formula; symmetry; system; method; remark; result
C diffusion along the coincidence interface of Cu(111) with Ru(0001); -; matched at 13:12 surface cells, rotated by 16.1°, Ru strained by -2.7% and -2.7%; RPBE; "the same calculation in r2SCAN missed its lab check; an idealized interface"; "C interstitial migration barrier along [1̄01] 1.01 eV; C interstitial migration barrier along [12̄1] 1.01 eV"
ZnO (zinc monoxide); -; nitrogen at an interstitial site, charge 0, spin 1/2, about Cs symmetry, nucleus: O with 4 Zn at 1.96 to 1.97 Å, 3.21 Å from the atom with the most spin, mean of 2 alike; r2SCAN on HSE06 geometries; the sign means little, as η is near 1; ¹⁷O CQ 0.69 MHz
initially bare Ir(100), after adsorbing 0.9 Br per nm²; -; reaction 1/2 Br2(g) → Br(surface), 1.18 nm² cell; r2SCAN+rVV10; this method missed its lab check; ΔEr averaged over coverage from 0 to this value -2.35 eV
reaction Ir(cyclo[CCHCHCHCH])(C2H4)2* → Ir(C2H4)2* + cyclo[CCHCHCHCH]* on Si-terminated IrSi(011) (axes b < a < c); -; -; harmonic transition-state theory on rev-vdW-DF2; "this method missed its lab check on barriers; an adsorbate's ring lies on the surface, and has nearly left its metal"; "log10 of the forward rate constant in s⁻¹ at 200 °C 3.1; log10 of the forward rate constant in s⁻¹ at 300 °C 4.9; log10 of the forward rate constant in s⁻¹ at 400 °C 6.1"
Sn(NMe2)4 adsorbed on bare bixbyite In2O3(111); -; coverage 0.56 per nm², intact; ωB97M-V//r2SCAN+rVV10; "not checked against measurements; a bond of the surface opens"; adsorption energy, negative when adsorption is favourable -3.18 eV
H-covered Ge(001)-2×1; -; neutral Bi atom on Ge's site, 1.28 nm² cell; RPBE//r2SCAN+rVV10; r2SCAN+rVV10 missed its lab check; "segregation energy to the 3rd atomic layer from the 9th, between the dimer rows (negative = energetically favored) -0.24 eV; segregation energy from the ninth to the third atomic layer (under a dimer row), negative if favourable -0.04 eV; E(layer 4, between dimer rows) − E(layer 9) -0.19 eV; fourth-layer segregation energy under a dimer row, referenced to the ninth layer, negative if favourable 0.06 eV; sixth-layer segregation energy, referenced to the ninth layer, negative if favourable -0.03 eV; segregation energy from the 9th atomic layer to the surface layer, with the displaced H of that site given off as ½ H₂, negative if favorable -1.64 eV"
pre-reaction complex of the gas-phase ligand exchange AlH₂(CH₃) + BH₃ → AlH₃ + BH₂CH₃; -; singlet; r2SCAN-D4//ωB97X-D3(BJ); not checked against measurements; enthalpy relative to the separated reactants at 298 K -188.3 kJ mol⁻¹
cubic diamond (carbon); -; substitutional platinum, charge +1, spin 1/2, about C3v symmetry; DD-PBE0 on HSE06 geometries; -; "net unpaired spin on all carbon atoms combined 0.77 electrons; net unpaired spin on all platinum atoms combined 0.23 electrons"
m-hafnium(IV) oxide; -; defect pair of a sulfur-for-oxygen substitution and an oxygen monovacancy, charge +1, spin 1/2, on the O site with 3 Hf at a mean 2.08 Å and the O site with 3 Hf at a mean 2.08 Å, about C1 symmetry, nucleus: Hf with 7 O at 2.04 to 2.24 Å, 3.47 Å from the atom with the most spin; r2SCAN on HSE06 geometries; -; net unpaired spin inside the atomic Voronoi polyhedron 0.004 electrons
the aqueous cleavage of the Si-O bond of Si(NH2)2(OH)-OSiH3 (a cluster model of silicon oxynitride) by H2F3⁻; -; 3 further explicit waters, etchant at 1 mol/L, associative path; ωB97M-V/C-PCM//B3LYP-D4; "this method missed its lab check; the change with temperature is unreliable; probably overstates the barrier, as another protonated group would leave first"; per-bond log10 TST rate (rate in s⁻¹) for 1 M etchant at T = 80 °C -1.1
protolytic ligand substitution of Co(CH₂CHCH₂)(CO)₃(g) with CH₃CH(CH₃)OH(g) that produces Co(CH₃CH(CH₃)O)(CO)₃(g) and releases CH₃CHCH₂(g); -; -; ωB97M-V//ωB97X-D3(BJ); -; "Eckart tunnelling correction κ (triplet path, highest transition state, 100 °C) 2.7; Eckart tunnelling correction κ (triplet path, highest transition state, 200 °C) 1.8; Eckart tunnelling correction κ (triplet path, highest transition state, 300 °C) 1.5; Eckart tunnelling correction κ (triplet path, highest transition state, 400 °C) 1.3"
zinc-blende GaAs; F-43m; Zr on Ga's site, charge 0, spin 1/2, about D2 symmetry, nucleus: Zr with 4 As at 2.61 Å, part of the defect and with the most spin; DD-PBE0 on HSE06 geometries; "hardly checked against measurements for such a metal; much of the isotropic part may be the PAW potential's error; the isotropic part is numerically unsure by about 3 MHz; the orbital term is left out, and may be large; the isotropic part lacks core polarization"; isotropic ⁹¹Zr HFCC 55.4 MHz